First-principles data

r2SCAN with HSE06 band edges gives substitutional Al on the Zr site (AlZr) in wurtsalt ZnZrN2 (chemical potential limit: equilibrium with host decomposition phases) a formation energy with Fermi level in mid gap of 1.59 eV.